Simulation summary

formula	space group	case	functional	a [Å]	lattice constant b [Å]	c-axis length [Å]	crystallographic density Dx [g/cm^3]	avg. NN distance rNN [Å]	minimum first-shell distance around Nb [Å]
Mo5Nb2Ti	#8	biaxially strained by -2.4% in the (001) plane	r2SCAN	9.343	4.397	6.484	9.361	2.686	2.671